Computed values

IrF₄ in Fdd2 by DFT (r2SCAN) → net magnetic moment μ 0.20 μB/atom
C₈H₁₄N₄NiO₈ in C2/c by r²SCAN+rVV10 → net magnetic moment μ 0.06 μB/atom
Co₃Mn₃Sb₂O₁₆ in P1 by r²SCAN+U → net magnetic moment μ 0.00 μB/atom
Ti₈FeAg₃ in P4/mmm by DFT (r2SCAN) → net magnetic moment μ 0.00 μB/atom
Y₂CuSi₂ in C2/m by DFT (r2SCAN) → net magnetic moment μ 0.15 μB/atom
MnSO₄ in P1̄ by r²SCAN+U → net magnetic moment μ 0.00 μB/atom
Mn₅O₈ in R3̄m by r²SCAN+U → net magnetic moment μ 0.69 μB/atom
Np(BH₄)₄ in P4₂/nmc by r²SCAN+rVV10 → net magnetic moment μ 0.14 μB/atom
FePdBr4 in I-4 by r²SCAN+U+rVV10 → net magnetic moment μ 0.00 μB/atom
double perovskite Sr₂FeWO₆ by r²SCAN+U → net magnetic moment μ 0.00 μB/atom
NbNi₉Al₂ in P4/mmm by DFT (r2SCAN) → net magnetic moment μ 0.06 μB/atom
AgPd₂F₅ in C2/m by DFT (r2SCAN) → net magnetic moment μ 0.00 μB/atom